DFT results

gallium(III) antimonide (GaSb), interstitial F atom (F$_{i}$) by DD-RSH-CAM → nearest-neighbour F–Ga distance, charge state +1 1.90 Å, nearest-neighbour F–Ga distance, charge state -1 2.18 Å